Simulation summary

At the LDA level, the Mo<sub>3</sub>TlTe<sub>3</sub>(10-10) surface (space group P6<sub>3</sub>/m) (8.4 Å slab) shows a computed VBM–CBM gap of 0.00 eV. At the PBE+D3(BJ) level, a sheet of Bi2Sb4Se6Te3 (space group C2/m) (2 layers) shows a computed VBM–CBM gap of 0.52 eV.